Calculated properties

We ran DFT-PBEsol on triclinic LiPb5Cd2Te8 (No. 1) (distant pair) and found that its minimum Li–Li separation is 7.693 Å.
We ran HSE06+D3 on BiSb7S12 (Pm) and found that its avg. distance from Sb to its 3 NNs is 2.560 Å and its avg. distance from Bi to its 3 NNs is 2.617 Å.
When a neutral Te vacancy (site 3 of 4) in BeZnTe2 (Cm) (32-atom cell, from the pure elements) is calculated with DFT-r2SCAN, the E_f is 3.3 eV.
We ran DFT-HSE06 on Pd substituting for Rh in ZrRh3B (Pm-3m) (1 in 24) and found that its calculated energy of the lowest unoccupied state relative to the highest occupied state is 0.000 eV.
When a (11-20) slab of rhombohedral ordered Cd0.6Zn0.4S0.2Se0.8 (No. 160) (slab thickness = 6.2 Å) is calculated with DFT-HSE06, the ionization potential (IP) is 6.3 eV.
We ran DFT (LDA) on a (10-11) slab of rhombohedral Mg4Pt2Ag (No. 166) (slab thickness = 11.5 Å) (remark: doubtful: it includes the strain energy of another functional's geometry) and found that its surface energy per unit area is 1.5 J/m2.
When a neutral Ar interstitial in InAlP2 (P-4m2) (32-atom cell, from the pure elements) is calculated with DFT-PBEsol, the E_f is 4.5 eV.
When a (101) slab of tetragonal Nb4VMn5 (No. 123) (slab thickness = 8.8 Å) is calculated with DFT-PBEsol, the surface energy per unit area is 3.4 J/m2.